First-principles data

transition-state theory on optB88-vdW//r2SCAN+rVV10 (no better than guessing on published processes) predicts that the initial uptake of (1-ethyl-1,4-cyclohexadiene)(ethylbenzene)ruthenium after the inhibitor bis(dimethylamino)dimethylsilane (100 Pa; a layer with a one-molecule gap in each cell wherever it stays) on bare Ru(0001) as against amorphous SiO2 with 4.1 × 10¹⁴ OH/cm² (precursor supplied at 10 Pa) (remark: r2SCAN+rVV10 missed its lab check on sticking probabilities; first steps on ideal surfaces, not a film's selectivity; one patch of a glass that a learned potential made; the limits are for a further step that takes 1 s or no time; the reference surface relaxed to a lower form; the slab has a lower form; this approach missed its lab check on selectivity; uptake on Ru(0001) is rough; uptake on SiO2 is rough) has a lower limit of log10 of the uptake rate on Ru(0001) over that on SiO2 (150 °C) of 0.0, a lower limit of log10 of the uptake rate on Ru(0001) over that on SiO2 (250 °C) of 8.4, a lower limit of log10 of the uptake rate on Ru(0001) over that on SiO2 (350 °C) of 5.1, a upper limit of log10 of the uptake rate on Ru(0001) over that on SiO2 (150 °C) of 16.3, a upper limit of log10 of the uptake rate on Ru(0001) over that on SiO2 (250 °C) of 17.1 and a upper limit of log10 of the uptake rate on Ru(0001) over that on SiO2 (350 °C) of 17.5.